Calculated properties

| Compound | Space group | Theory | Bulk modulus [GPa] |
|---|---|---|---|
| CdSnTe2 | P4/mmm, No. 123 | DFT-LDA | 58 |